{"compound": "Ca2Ti2S5O", "space_group": "Fmm2", "method": "DFT-PBEsol", "remark": "doubtful: the cell and its end members may not have kept one structure", "energy relative to the composition-weighted average of CaTiO3 and CaTiS3 in their I4/mcm forms [meV atom⁻¹]": 49.42}
{"compound": "intermetallic HfPdIn", "space_group": "P31m", "system": "lead at the indium position (PbIn), 1 in every 9 substituted", "method": "DFT-PBEsol", "N(E) within ~0.4 eV of EF [states/eV per atom]": 0.490}
{"compound": "intermetallic TiNi2Al5", "space_group": "P2/m", "system": "gallium at the aluminum position (GaAl) (site 3 of 4), 1 in every 20 substituted", "method": "DFT-r2SCAN", "N(E) within ~0.4 eV of EF [states/eV per atom]": 0.551}
{"compound": "Sr2Ti2As2OF2", "space_group": "I4/mmm", "system": "(100) slab, slab thickness = 8.0 Å", "method": "DFT (LDA)", "electron affinity [eV]": 2.52}